Calculated properties

Task: estimate the rev-vdW-DF2 result for monolayer MoS2 on a polar monolayer of α-In2Se3-type Al2Se3 (2×2 on √3×√3 cells, rotated by 30°, the polar layer strained to fit, the polar layer's dipole towards MoS2, which lies on its fourfold side) (remark: not checked against measurements).
Answer: valence band edge Ev relative to the vacuum above the top surface -4.687 eV and CBM energy referenced to the top-surface vacuum level -4.409 eV

Task: estimate the PBEsol ΔSCF on r2SCAN+rVV10 geometries result for a C atom (in C5H13O2Si; bonded to 2 H and 2 C) of the adsorbed product of the step O-H* + Si(nPr)(OMe)3 → O-Si(nPr)(OMe)2* + MeOH on amorphous SiO2 with 4.1 OH per nm² (coverage 0.69 per nm²) (remark: its lab check passed, but had no case like this; one small patch, and a learned potential made the glass; the surface is metastable, as it has a lower form; the product may have lower forms).
Answer: carbon 1s ionisation energy referred to the adsorbate-free surface's vacuum level after calibration against a single measured line 290.86 eV

Task: estimate the HSE06 on r2SCAN geometries result for a Zn atom (with a share of the trapped electrons; neighbours O at 1.93, 1.94 and 2.15 Å; nearest metal In at 2.64 Å; 1.76 Å from the defect) at an O vacancy holding one H (charge -1; as H on metal; the missing O was bonded to 2 In, 1 Ga and 1 Zn; nearest metals Zn at 1.8 Å, In at 1.8 Å, Zn at 2.5 Å, In at 2.7 Å and In at 3.5 Å) in amorphous In-Ga-Zn oxide (In:Ga:Zn = 4:1:1) (remark: such values missed their lab check; a learned potential made the glass; it may ionize in a larger cell; metals trap two of the electrons, and in HSE06 such forms are almost never as stable as charge +1).
Answer: C_Q(⁶⁷Zn) 24.6 MHz and ηQ 0.32

Q: What does r2SCAN+rVV10 give for the reaction Ti-O + H2O → Ti-OH + H-O of one molecule with one Ti-O bond in amorphous TiO₂ network (TS for attack on Ti at one typical site: 1.92 Å bond, Ti with 6 O neighbors, leaving O with 3 Ti neighbors, angles to the bond 97° and 155°) (remark: a learned potential made the glass; other bonds change too; the attacked bond doesn't fully break; a higher saddle may lie on the way)?
A: The Ti···O separation of the attacked centre and the leaving atom is 2.45 Å, the Ti–O distance (attacked atom to the molecule's O) is 2.04 Å, the distance between the attacking molecule's oxygen and the transferring hydrogen is 1.26 Å and the O···H distance (leaving atom to transferred atom) is 1.11 Å.

Task: estimate the r2SCAN-D4//PBE0-D3(BJ) result for the gas-phase reaction [ZnClBr]2 → 2 ZnClBr (remark: not checked against measurements).
Answer: 298 K dissociation enthalpy 92.1 kJ/mol

Q: What does LAK on r2SCAN geometries give for an O atom (bonded to 4 Zn; 3.06 Å from the defect) at interstitial H (charge +1; as a hydroxyl; nearest metals Zn at 2.4 Å, Zn at 2.6 Å, Zn at 2.6 Å, Zn at 2.6 Å and Zn at 2.7 Å) in amorphous Ga-Zn oxide (Ga:Zn = 1:5) (remark: such values missed their lab check; a learned potential made the glass)?
A: The NQCC C_Q for ¹⁷O is -1.09 MHz.

Task: estimate the RPBE result for CoSi₂ (Fm3̄m) (fluorite structure, uniaxial tension along [110], all other stress components relaxed).
Answer: true stress σ at a tensile strain of 1% 1.89 GPa, true stress σ at a tensile strain of 2.5% 4.94 GPa, true stress σ at a tensile strain of 5% 10.2 GPa, true stress σ at a tensile strain of 7.5% 15.1 GPa, true stress σ at a tensile strain of 10% 19.3 GPa and true stress σ at a tensile strain of 12.5% 22.3 GPa

Task: estimate the PBEsol on rescaled r2SCAN geometries result for the substitutional-interstitial Ni-O pair (Ni on the Cu site) in Cu (Fm3̄m) (supercell of 108 sites, pair distance 3.15 Å, 3 shared host neighbours, O with 6 neighbouring Cu) (remark: not checked against measurements).
Answer: E_bind (> 0 attractive, < 0 repulsive) -0.072 eV

Task: estimate the rev-vdW-DF2 result for TaH3Cp2 adsorbed on Si-terminated TaSi2(10-12) (remark: this method missed its lab check on binding energies).
Answer: harmonic ΔG_ads at 200 °C, 10 Pa -0.01 eV, harmonic ΔG_ads at 300 °C, 10 Pa 0.27 eV and harmonic ΔG_ads at 400 °C, 10 Pa 0.54 eV

Q: What does RPBE//r2SCAN+rVV10 give for the removal of one surface atom as MoF6(g) on initially clean Mo(110) after adsorption of 28.6 F atoms per nm² (periodic surface cell, 0.84 nm² in area) (remark: not checked against measurements; a rebuilt layer, which a real surface needn't reach; an upper bound)?
A: The energy required for removal at the least strongly held site found, any ligands being taken from the surface is 0.17 eV.

Task: estimate the r²SCAN result for S on the Mo site at the coincidence interface between tetragonal MoSi₂(110) and Ta-terminated TaN(0001) in the WC structure (1 solute per 0.71 nm², 4:9 surface unit cell match, twist angle 0.1°, TaN strain 2.8% and 2.5%) (remark: not checked against measurements; an idealized interface, with no sites tried inside the TaN; the host has moments that may be an artifact; the conductor would break within itself first).
Answer: E_seg^FS, substitutional solute from bulk MoSi₂ to the MoSi₂ fracture surface (negative = bound) -6.51 eV

Task: estimate the r²SCAN result for a Ga atom (bonded to 4 O; 3.95 Å from the defect) at interstitial H (charge +1; as a hydroxyl; nearest metals Ga at 2.4 Å, Zn at 2.5 Å, Zn at 2.5 Å, Zn at 2.6 Å and Zn at 2.8 Å) in amorphous Ga-Zn oxide (Ga:Zn = 1:2) (remark: not checked against measurements; a learned potential made the glass; includes a lasting rearrangement of the glass; without the cell's charged background, about 0.2 eV higher per unit of positive charge; with the core hole its sign may differ).
Answer: initial-state Ga 1s core-level binding energy shift relative to the Ga average in the defect-free film 0.19 eV and change in the atom's initial-state Ga 1s binding energy on introducing the defect -0.01 eV

Q: What does ωB97X-D3(BJ) give for the transition state of the gas-phase oxidative addition Ni(CO)3 + CH4 → NiH(CH3)(CO)3 (singlet path)?
A: The r(C–H) for the bond being broken is 2.79 Å, the breaking-bond C-H MBO is 0.00, the Ni···C separation in the nascent bond is 2.07 Å, the Mayer bond order of the incipient Ni···C bond is 0.68, the Ni···H separation in the nascent bond is 1.45 Å and the Mayer bond order of the incipient Ni···H bond is 0.73.

Q: What does PBEsol (partly with r2SCAN force constants) + T-matrix and Boltzmann transport give for a hydrogen-on-oxygen substitution (HO) in wurtzite BeO (P6₃mc) (charge state +1, free-carrier scattering neglected, directionally averaged) (remark: the same calculation in r2SCAN missed its lab check on dopants that give free carriers; the defect's scattering is probably a little low)?
A: The defect density required to reduce the lattice thermal conductivity by 10% at 300 K is 1.1e+19 per cm³ and the defect density required to reduce the lattice thermal conductivity by 50% at 300 K is 1.3e+20 per cm³.

Task: estimate the r2SCAN+rVV10 result for the etch step *RhF + *F → RhF2(g) (the Rh is an adatom, and takes F from the terrace) on Rh(111) with 4.0×10¹⁴ cm⁻² F adsorbed on the terrace (periodic surface cell, 0.99 nm² in area) (remark: not checked against measurements; its electronic state is in doubt; r2SCAN+rVV10's magnetism here may be an artefact).
Answer: reaction energy with the products still adsorbed -0.48 eV and reaction energy to the adsorbed product in its most stable configuration found -0.66 eV

Q: What does ωB97M-V//ωB97X-D3(BJ) give for gaseous RuO2(OH)2⁻ (anion of: dihydroxodioxoruthenium)?
A: The ground-state multiplicity is 2.

Q: What does harmonic transition-state theory on rev-vdW-DF2 give for the elementary step *Co(tmeda)Cl₂ + *AlI₃ → *Co(tmeda)Cl + *AlClI₃ on CoAl(110) (Al/Co-terminated) (tmeda: tetramethylethylenediamine) (remark: this method missed its lab check on barriers; an adsorbate has partly split; only an estimate, as no saddle converged; further bonds break past the saddle)?
A: The 200 °C forward rate constant per site at unit coverages, log10(k/s⁻¹) is 10.3, the 300 °C forward rate constant per site at unit coverages, log10(k/s⁻¹) is 10.8 and the 400 °C forward rate constant per site at unit coverages, log10(k/s⁻¹) is 11.1.

Task: estimate the r2SCAN+rVV10 result for ZrO₂ with the monoclinic P21/c structure, Sr acceptors on 3.12% of the cation sublattice, O-site vacancies (1.56%) providing charge compensation (in-plane lattice fixed to the polar phase's (001) plane at -1% biaxial strain, most stable orientation of this phase, one Zr₃₁SrO₆₃ special quasirandom structure).
Answer: average Bader charge of Sr 1.59 e, average Bader charge of Zr 2.67 e and average Bader charge of O -1.34 e

Q: What does HSE06 + Boltzmann transport with a constant relaxation time give for La₄C₂Br₅ (Immm) (r2SCAN-relaxed structure, a < b < c) (remark: the same calculation in r2SCAN missed its lab check on Hall coefficients for a constant mean free path; without dispersion, so weakly bound layers or chains may lie too far apart; a component's sign depends on the scattering that is assumed; may not be converged; so anisotropic that a polycrystal's value can lie far from the mean; numerically unsure, as it hardly conducts in one direction)?
A: The ordinary Hall coefficient R0 at 295 K in a weak field parallel to a (negative for electron-like carriers) is -75.1 ×10⁻¹⁰ m³/C, the ordinary Hall coefficient R0 at 295 K in a weak field parallel to b (negative for electron-like carriers) is -17.8 ×10⁻¹⁰ m³/C, the low-field ordinary Hall coeff. (295 K, B ∥ c, n-type negative) is -23.4 ×10⁻¹⁰ m³/C and the 295 K ordinary Hall coeff. (low field, avg. over directions, − for electrons, + for holes) is -38.8 ×10⁻¹⁰ m³/C.

Q: What does r2SCAN + Boltzmann transport give for L12 Al3Sc (Pm-3m) (remark: this method missed its lab check)?
A: The electron mean free path λ at 295 K, from the ρλ product and the phonon-limited resistivity is 21.5 nm and the current-weighted electron mean free path at 295 K is 23.1 nm.

Task: estimate the r2SCAN-D4//ωB97X-D3(BJ) result for the gas-phase dissociative electron attachment e⁻ + Si(tBu)Cl3 → SiCl3 + tBu⁻ (remark: not checked against measurements).
Answer: thermodynamic threshold (T = 0 K) 3.46 eV

Task: estimate the PBEsol on r2SCAN geometries result for Cd on Ru's site at the I2 stacking fault on (0001) in Ru (P63/mmc) (remark: not checked against measurements; the reference site may not be converged).
Answer: segregation energy at the site closest to the fault plane (negative = bound) -0.745 eV

Task: estimate the ωB97M(2)//PBE0-D3(BJ) result for the gas-phase reaction Ir(Me-amd)(CO)2 → Ir(CO)2 + Me-amd (Me-amd: N,N'-dimethylacetamidinate) (remark: not checked against measurements; spin-orbit coupling is treated only roughly).
Answer: reaction enthalpy ΔrH at T = 298 K 440.4 kJ/mol

Q: What does scalar-relativistic MP2 give for the isolated neutral Si–Lu diatomic system (lowest state found, E(AB) − E(A) − E(B)) (remark: not checked against measurements)?
A: The pair interaction energy at an interatomic distance of 1.1 Å is 74.99 eV, the pair interaction energy at an interatomic distance of 1.2 Å is 47.83 eV, the pair interaction energy at an interatomic distance of 1.3 Å is 30.62 eV, the pair interaction energy at an interatomic distance of 1.4 Å is 19.64 eV, the pair interaction energy at an interatomic distance of 1.5 Å is 12.52 eV and the pair interaction energy at an interatomic distance of 1.6 Å is 7.789 eV.

Task: estimate the r2SCAN+rVV10 result for vacancy-compensated Mg-doped Pca2₁ ZrO₂, Mg on 3.12% of cation sites and vacancies on 1.56% of O sites (in-plane lattice fixed to the polar phase's (001) plane at +1% biaxial strain, most stable orientation of this phase, one Zr₃₁MgO₆₃ special quasirandom structure).
Answer: average Bader charge of Mg 1.77 e, average Bader charge of Zr 2.69 e and average Bader charge of O -1.35 e

Q: What does HSE06 (relaxed in HSE06) give for an interstitial N₂ molecule in a-InGaZnO of composition In:Ga:Zn = 2:3:1 (relative to N₂ gas with EF at the conduction band minimum, for a void-adjacent site whose q = 0 configuration is molecular N₂ with neither N metal-bound) (remark: a learned potential made the glass; not checked against measurements; without dispersion; one site in one model)?
A: The defect formation energy, q = 0 is 1.43 eV.

Q: What does RPBE + transition-state theory with r2SCAN vibrations give for the Hf vacancy on Si-terminated C49 HfSi2(021) (unreconstructed) (remark: the same calculation in r2SCAN missed its lab check on pure metals' adatoms; its lowest form is Si vacancy plus Hf vacancy plus Si adatom; a lower path may exist; a lower form of the defect may exist; another, rearranged cut of this plane is lower; this ideal face wouldn't be stable in equilibrium)?
A: The base-10 logarithm of the defect diffusion coefficient (cm²/s) across [100] at 300 °C is -28.1, the log10 of the surface mass-transport diffusivity δD (cm³/s) at 100 °C across [100], stoichiometric crystal is -63.6, the log10 of the surface mass-transport diffusivity δD (cm³/s) at 300 °C across [100], stoichiometric crystal is -44.0 and the log10 of the surface mass-transport diffusivity δD (cm³/s) at 400 °C across [100], stoichiometric crystal is -38.6.

Q: What does DD-r2SCAN give for the complex formed by a zinc-on-gallium antisite defect and an oxygen vacancy (ZnGa–VO) in InGaZnO₄ (P2/m) (cation-ordered cell, O site with 2 Ga + 2 Zn neighbours and average bond length 1.99 Å, M = 1 μB at charge 0, M = 0 μB at charge -1) (remark: one charge is never the lowest (negative U))?
A: The ΔQ (0/-1) is 4.67 amu^½ Å and the largest shift in atomic position between the relaxed 0 and -1 charge states is 0.30 Å.

Task: estimate the ωB97M(2)//PBE0-D3(BJ) result for the gas-phase reaction SiCl4 → SiCl3 + Cl.
Answer: reaction enthalpy ΔrH at T = 298 K 458.3 kJ/mol

Q: What does r²SCAN give for carbon at an interstitial site (Cᵢ) in monoclinic HfO₂ (P2₁/c) (spin state with total moment 0 μB for defect charge +2 and 1 μB for defect charge +1) (remark: such values missed their lab check)?
A: The Franck–Condon relaxation energy in charge state +2 after a vertical transition from charge state +1 is 1.57 eV, the mean number of phonons emitted (Huang–Rhys factor) on relaxing in charge state +2 from the charge +1 geometry is 36, the effective phonon energy ħΩ in charge state +2, along the +2/+1 configuration coordinate is 39 meV, the Franck–Condon relaxation energy in charge state +1 after a vertical transition from charge state +2 is 1.28 eV, the mean number of phonons emitted (Huang–Rhys factor) on relaxing in charge state +1 from the charge +2 geometry is 29 and the effective phonon energy ħΩ in charge state +1, along the +2/+1 configuration coordinate is 38 meV.

Q: What does r2SCAN-D4//ωB97X-D3(BJ) give for gaseous Ir(OMe) (name: methoxoiridium) (remark: not checked against measurements; a ground state's spin is unsure)?
A: The adiabatic electron affinity Eea is 1.27 eV.

Task: estimate the RPBE result for the Σ43 (335)[1-10] symmetric tilt grain boundary in rock-salt ZrN (remark: not checked against measurements).
Answer: separation energy 2.28 J/m^2